DD-PBE0 on HSE06 geometries gives the vacancy-lanthanum pair (VO–LaHf) in polar orthorhombic HfO₂ in Pca2₁, orthorhombic (charge 0, spin 1/2, on the O site with 3 Hf at a mean 2.10 Å, about C1 symmetry, nucleus: Hf with 6 O at 2.04 to 2.20 Å, with the most spin) (remark: the electron may be partly the host's own) a Voronoi spin population of the atom of 0.263 electrons.
DD-PBE0 on HSE06 geometries predicts that the cadmium-carbon pair (CdIn–CP) in zinc blende InP (charge -1, spin 1/2, about C3v symmetry, nucleus: In with 4 P at 2.55 to 2.56 Å, 4.68 Å from the atom with the most spin, mean of 3 alike) has a Voronoi spin population of the atom of -0.001 electrons.
HSE06 predicts that Fe on Hf's site in HfZrO4 in Pc (polar orthorhombic phase, Hf and Zr in alternate (001) planes, charge +1, spin 5/2, about C1 symmetry, nucleus: Fe with 6 O at 1.86 to 2.16 Å, part of the defect and with the most spin) (remark: a lower, rearranged state exists) has a Voronoi spin population of the atom of 3.689 electrons, a l = 0 projected spin population in the atom's PAW sphere of 0.021 electrons, a PAW-sphere p spin population of the atom of 0.027 electrons and a d-projected spin magnetization within the atom's PAW sphere of 3.606 electrons.
r2SCAN on HSE06 geometries gives the vacancy-silicon pair (VHf–SiHf) in hafnon (HfSiO₄) (charge 0, spin 1, about C1 symmetry, nucleus: Hf with 8 O at 1.98 to 2.38 Å, 3.98 Å from the atom with the most spin) a Voronoi spin population of the atom of -0.009 electrons.
DD-PBE0 on HSE06 geometries gives the copper-nitrogen pair (Cuᵢ–N_O) in corundum (Al₂O₃) (charge +1, spin 1/2, about C1 symmetry, nucleus: Cu with 1 N at 1.90 Å, 5 O at 1.96 to 2.05 Å and 2 Al at 2.22 to 2.25 Å, part of the defect and with the most spin) a Voronoi spin population of the atom of 0.667 electrons.
HSE06 predicts that the indium-copper pair (InZn–CuZn) in wurtzite ZnO (charge +1, spin 1/2, about C1 symmetry, nucleus: Zn with 4 O at 1.94 to 2.00 Å, 3.34 Å from the atom with the most spin) has a Voronoi spin population of the atom of -0.001 electrons and a d-projected spin magnetization within the atom's PAW sphere of 0.001 electrons.
DD-PBE0 on HSE06 geometries predicts that a defect pair of a carbon vacancy and a vanadium substitutional on silicon in 4H-SiC (4H polytype, charge -2, spin 1/2, on the hexagonal site of C and the quasi-cubic site of Si, about Cs symmetry, nucleus: Si with 3 C at 1.92 to 1.96 Å and 1 V at 2.58 Å, 2.58 Å from the atom with the most spin, mean of 2 alike) has a Voronoi spin population of the atom of -0.034 electrons.
PBEsol on HSE06 geometries gives the magnesium-magnesium pair (MgGa–MgGa) in zinc blende GaP (charge -1, spin 1/2, about C2v symmetry, nucleus: Ga with 4 P at 2.31 to 2.37 Å, 2.31 Å from the atom with the most spin, mean of 2 alike) (remark: probably depends on the cell's size) a Voronoi spin population of the atom of 0.003 electrons.
DD-PBE0 on HSE06 geometries predicts that Sn on Si's site next to Te on Si's site in diamond cubic Si in Fd-3m (charge +1, spin 1/2, about C3v symmetry, nucleus: Sn with 3 Si at 2.51 to 2.52 Å and 1 Te at 2.83 Å, part of the defect, 4.35 Å from the atom with the most spin) (remark: probably depends on the cell's size) has a Voronoi spin population of the atom of 0.038 electrons.
r2SCAN on HSE06 geometries predicts that the antimony-nitrogen pair (SbSn–NO) in tetragonal rutile SnO₂ (charge +1, spin 1/2, about Cs symmetry, nucleus: Sn with 6 O at 2.05 to 2.09 Å, 4.71 Å from the atom with the most spin) has a Voronoi spin population of the atom of -0.001 electrons.
PBEsol on HSE06 geometries gives Mn on Si's site in Si2N2O in Cmc21 (charge -1, spin 2, about C1 symmetry, nucleus: Si with 1 O at 1.62 Å and 3 N at 1.68 to 1.74 Å, 3.01 Å from the atom with the most spin) a Voronoi spin population of the atom of 0.016 electrons.
r2SCAN on HSE06 geometries gives the hydrogen-aluminum pair (Hᵢ–Al_Si) in zircon-type ZrSiO₄ (charge -1, spin 1/2, about C1 symmetry, nucleus: Zr with 8 O at 2.17 to 2.34 Å and 1 H at 2.49 Å, with the most spin) (remark: this charge is never the stable one) a Voronoi spin population of the atom of 0.628 electrons.
HSE06 predicts that the vacancy-titanium pair (VO–TiMg) in B1 MgO (charge -1, spin 3/2, about C4v symmetry, nucleus: Ti with 5 O at 2.23 to 2.36 Å, part of the defect and with the most spin) has a Voronoi spin population of the atom of 2.179 electrons, a l = 0 projected spin population in the atom's PAW sphere of 0.019 electrons, a PAW-sphere p spin population of the atom of 0.028 electrons and a d-projected spin magnetization within the atom's PAW sphere of 1.892 electrons.
r2SCAN on HSE06 geometries predicts that a substitutional sodium impurity (NaC) in C in Fd3̄m, cubic (charge 0, spin 3/2, about Td symmetry, nucleus: C with 4 C at 1.52 to 1.55 Å, 2.28 Å from the atom with the most spin, mean of 12 alike) has a Voronoi spin population of the atom of 0.037 electrons.
HSE06 gives the silicon-fluorine pair (SiLa–FO) in hexagonal La₂O₃ in P3̄m1, trigonal (charge +1, spin 1/2, on the O site with 6 La at a mean 2.73 Å, about C1 symmetry, nucleus: F with 5 La at 2.55 to 2.89 Å, part of the defect, 2.73 Å from the atom with the most spin) (remark: this charge is never the stable one; the cell is far too small for this state) a Voronoi spin population of the atom of 0.002 electrons.
PBEsol on HSE06 geometries predicts that the fluorine-tin pair (Fᵢ–Sn_Ga) in α-GaN (charge +1, spin 1/2, about C1 symmetry, nucleus: Sn with 4 N at 2.05 to 2.07 Å and 1 F at 2.23 Å, part of the defect, 4.08 Å from the atom with the most spin) has a Voronoi spin population of the atom of 0.001 electrons.